* Ba2PtGe (#11): r2SCAN n(Ba 5p) per atom summed over filled states 6.0, centre of gravity of the occupied Ba 5p states with respect to the Fermi energy -14.16 eV, n(Pt 5d) per atom summed over filled states 9.3, centre of gravity of the occupied Pt 5d states with respect to the Fermi energy -3.04 eV, n(Ge 4s) per atom summed over filled states 1.7, centre of gravity of the occupied Ge 4s states with respect to the Fermi energy -8.27 eV
* PrSbO4 (#14): r2SCAN n(Pr 5d) per atom summed over filled states 1.1, DOS-weighted average of E − E_VBM over occupied Pr 5d states -2.11 eV, n(Sb 5s) per atom summed over filled states 0.7, DOS-weighted average of E − E_VBM over occupied Sb 5s states -7.46 eV, n(Sb 5p) per atom summed over filled states 1.1, DOS-weighted average of E − E_VBM over occupied Sb 5p states -4.13 eV
* Nb12ZnGa3 (#47): r2SCAN n(Ga 4p) per atom summed over filled states 2.3, centre of gravity of the occupied Ga 4p states with respect to the Fermi energy -2.74 eV
* caesium monofluorophosphate (Cs2PO3F) (#62): r2SCAN n(Cs 5p) per atom summed over filled states 5.9, DOS-weighted average of E − E_VBM over occupied Cs 5p states -6.44 eV, n(P 3p) per atom summed over filled states 1.1, DOS-weighted average of E − E_VBM over occupied P 3p states -4.40 eV, n(O 2p) per atom summed over filled states 5.1, DOS-weighted average of E − E_VBM over occupied O 2p states -2.00 eV
* RuW2Te4 (P1): r²SCAN+rVV10 n(Te 5p) per atom summed over filled states 4.2, DOS-weighted average of E − E_VBM over occupied Te 5p states -3.32 eV
* NiAs-type chromium monoselenide: r2SCAN n(Cr 3d) per atom summed over filled states 4.8, centre of gravity of the occupied Cr 3d states with respect to the Fermi energy -2.38 eV, n(Se 4p) per atom summed over filled states 4.8, centre of gravity of the occupied Se 4p states with respect to the Fermi energy -4.48 eV
* Ba2Zn2SnSi (P-6m2): r2SCAN n(Ba 5p) per atom summed over filled states 6.0, centre of gravity of the occupied Ba 5p states with respect to the Fermi energy -13.87 eV, n(Zn 3d) per atom summed over filled states 10, centre of gravity of the occupied Zn 3d states with respect to the Fermi energy -7.48 eV, n(Sn 5s) per atom summed over filled states 1.7, centre of gravity of the occupied Sn 5s states with respect to the Fermi energy -7.26 eV
* RbPa(PO4)2 (#147): r2SCAN n(Rb 4p) per atom summed over filled states 6.0, DOS-weighted average of E − E_VBM over occupied Rb 4p states -8.03 eV, n(Pa 6d) per atom summed over filled states 1.6, DOS-weighted average of E − E_VBM over occupied Pa 6d states -4.26 eV, n(Pa 5f) per atom summed over filled states 1.4, DOS-weighted average of E − E_VBM over occupied Pa 5f states -2.73 eV
* C13H15Cl2NO (#4): r²SCAN+rVV10 n(C 2p) per atom summed over filled states 2.8, DOS-weighted average of E − E_VBM over occupied C 2p states -4.43 eV, n(H 1s) per atom summed over filled states 0.7, DOS-weighted average of E − E_VBM over occupied H 1s states -5.28 eV, n(O 2p) per atom summed over filled states 4.7, DOS-weighted average of E − E_VBM over occupied O 2p states -2.85 eV
* La2Ni4CuGe3 (P-4m2): r2SCAN n(Cu 3d) per atom summed over filled states 9.7, centre of gravity of the occupied Cu 3d states with respect to the Fermi energy -2.92 eV, n(Ge 4s) per atom summed over filled states 1.4, centre of gravity of the occupied Ge 4s states with respect to the Fermi energy -8.91 eV, n(Ge 4p) per atom summed over filled states 3.1, centre of gravity of the occupied Ge 4p states with respect to the Fermi energy -3.08 eV
* CsMoP2O7 (P21/c): r²SCAN+U n(Cs 5p) per atom summed over filled states 6.0, DOS-weighted average of E − E_VBM over occupied Cs 5p states -7.07 eV, n(Mo 4d) per atom summed over filled states 4.0, DOS-weighted average of E − E_VBM over occupied Mo 4d states -2.61 eV, n(P 3p) per atom summed over filled states 1.1, DOS-weighted average of E − E_VBM over occupied P 3p states -6.55 eV
* Ni15GaAl4 (#123): r2SCAN n(Al 3p) per atom summed over filled states 2.4, centre of gravity of the occupied Al 3p states with respect to the Fermi energy -4.36 eV